Q: What does transition-state theory on optB88-vdW//r2SCAN+rVV10 give for the reaction Mo(cht)(CO)3 → C10H7MoO3* + H* (by C-H scission; Mo(cht)(CO)3 = tricarbonyl(cycloheptatriene)molybdenum) at a full inhibitor layer of aniline (bound by aniline → C6H6N* + ½ H2; 2.7 per nm²) on bare W(110) (1.48 nm² cell, gas at 10 Pa) (remark: not checked against measurements; from a constrained structure, not a true saddle; with estimated vibrations)?
A: The common logarithm of the forward reaction rate coefficient (per second, from the adsorbed state) at 250 °C is -1.8.

Task: estimate the transition-state theory on optB88-vdW//r2SCAN+rVV10 result for the reaction CCTBA → Co2(CO)5(C6H10)* + CO (CCTBA = dicobalt hexacarbonyl tert-butylacetylene) on amorphous SiO2 with 4.1 OH/nm² (cell footprint 1.45 nm², gas pressure set to 10 Pa) (remark: r2SCAN+rVV10 missed its lab check on sticking probabilities; an approximate top, which may be no true saddle; an unconfirmed saddle; one patch of a glass that a learned potential made; the saddle may be that of another motion; the slab has a lower form; with estimated vibrations).
Answer: common logarithm of the forward reaction rate coefficient (per second, from the adsorbed state) at 250 °C -0.2, decadic logarithm of the reverse reaction rate constant, k in s⁻¹, at 250 °C 10.5 and log10 of the reactive sticking coefficient at 250 °C -7.7

Task: estimate the rev-vdW-DF2//r2SCAN+rVV10 result for the reaction Mo(NMe2)3* + H2 → MoH(NMe2)2* + HNMe2 on amorphous HfO2 with 6.7 OH per nm², carrying the product of O-H* + Mo(NMe2)4 → O-Mo(NMe2)3* + HNMe2 (1.19 nm² cell) (remark: not checked against measurements; one patch of a glass that a learned potential made; the precursor's own reaction is doubtful).
Answer: reaction barrier from the adsorbed state 0.74 eV, transition-state energy referenced to the reactants at infinite separation 0.65 eV, E(adsorbed products) − E(separated reactants) -0.07 eV, ΔEr for non-interacting reactants going to non-interacting products 0.55 eV and energy of desorption of the volatile product 0.62 eV

Task: estimate the transition-state theory on optB88-vdW//r2SCAN+rVV10 result for the reaction [C4H9S]* + SiH2(NEt2)2 → NEt2* + [C4H9S]SiH2(NEt2) (SiH2(NEt2)2 = bis(diethylamino)silane) at a full inhibitor layer of butanethiol (bound by BuSH → C4H9S* + ½ H2; 6.1 per nm²), less one molecule per cell, on bare Cu(111) slab (cell footprint 1.48 nm², gas pressure set to 10 Pa) (remark: not checked against measurements; from a constrained structure, not a true saddle; the final products' energy is unknown; with estimated vibrations).
Answer: log10 of the site-normalised net rate (s⁻¹) at 150 °C, parallel reactions not considered -39.4, log10 of the site-normalised net rate (s⁻¹) at 250 °C, parallel reactions not considered -32.4 and log10 of the site-normalised net rate (s⁻¹) at 350 °C, parallel reactions not considered -27.6

Q: What does transition-state theory on optB88-vdW//r2SCAN+rVV10 give for the reaction [C2H4S2]H* + Ru(EtCp)2 → [C2H4S2]Ru(EtCp)* + EtCpH (Ru(EtCp)2 = bis(ethylcyclopentadienyl)ruthenium) at a full inhibitor layer of 1,2-ethanedithiol (bound by ethanedithiol → C2H5S2* + ½ H2; 3.4 per nm²) on TiN(100) (clean surface) (cell footprint 1.78 nm², gas pressure set to 10 Pa) (remark: not checked against measurements; an unconfirmed saddle; other bonds change too; the reference layer relaxed to a lower form; with estimated vibrations)?
A: The log10 of the site-normalised net rate (s⁻¹) at 150 °C, parallel reactions not considered is -16.8, the log10 of the site-normalised net rate (s⁻¹) at 250 °C, parallel reactions not considered is -13.8 and the log10 of the site-normalised net rate (s⁻¹) at 350 °C, parallel reactions not considered is -11.7.

Q: What does transition-state theory on rev-vdW-DF2//r2SCAN+rVV10 give for the reaction [C5H14NSi]* + Ru(EtCp)2 → EtCp* + [C5H14NSi]Ru(EtCp)* (Ru(EtCp)2 = bis(ethylcyclopentadienyl)ruthenium) at a full inhibitor layer of (dimethylamino)trimethylsilane (bound by SiMe3(NMe2) → SiC5H14N* + ½ H2; 1.9 per nm²) on bare Ru(0001) slab (cell footprint 1.57 nm², gas pressure set to 10 Pa) (remark: not checked against measurements; from a constrained structure, not a true saddle; the final products' energy is unknown; with estimated vibrations)?
A: The log10 of the site-normalised net rate (s⁻¹) at 150 °C, parallel reactions not considered is -53.0, the log10 of the site-normalised net rate (s⁻¹) at 250 °C, parallel reactions not considered is -43.2 and the log10 of the site-normalised net rate (s⁻¹) at 350 °C, parallel reactions not considered is -36.5.